Calculated properties

## Zn2SSe in P-4m2
PBEsol results
volume: 20.8 Å3/atom

## BaPbZr2O6 in P4/mmm, -0.5% biaxial strain in the (001) plane
LDA results
volume: 14.0 Å3/atom

## LiBSe₂ in Cm, at 20 GPa
PBE results
volume: 14.1 Å3/atom

## ordered Ta₀.₅Nb₀.₅SeSI₂, 2D sheet
PBE results
VBM depth below vacuum: 5.02 eV

## CdPbS₂ in P4/mmm, at 2 GPa
PBE results
lattice constant a: 4.042 Å
lattice constant c: 5.703 Å
theoretical density: 6.839 g/cc
nearest-neighbor distance averaged over all atoms: 2.852 Å
shortest S nearest-neighbour distance: 2.852 Å
distance from sulfur to the furthest atom in its first coordination sphere: 2.858 Å

## hexagonal BaTiO₃, -3% biaxial strain parallel to (0001), zero out-of-plane strain
PBE results
nearest-neighbor distance averaged over all atoms: 2.121 Å
shortest O nearest-neighbour distance: 1.934 Å
distance from oxygen to the furthest atom in its first coordination sphere: 1.997 Å

## O3-NaCoO2 in R-3m, at 20 GPa
PBE results
reciprocal of the direction-averaged inverse hole effective mass: 3.466 m0

## KTiPCl in R3m, with the lattice vectors of KTiPBr
PBEsol results
theoretical band gap: 0.00 eV